Computed values

Q: What does r2SCAN give for V2FeSi (space group Ama2, #40)?
A: The largest local spin moment inside an integration sphere is 1.73 Bohr magnetons and the energy change from the most favourable altermagnetic order to the most favourable competing order is -90 meV per magnetic atom.

Task: estimate the r2SCAN+U result for Li2VF4 (space group Imma, #74).
Answer: largest local spin moment inside an integration sphere 2.23 Bohr magnetons, average spin splitting in the highest 1 eV of occupied states 0.002 eV, average spin splitting within 1 eV above the conduction band minimum 0.014 eV and energy change from the most favourable altermagnetic order to the most favourable competing order 0.1 meV per magnetic atom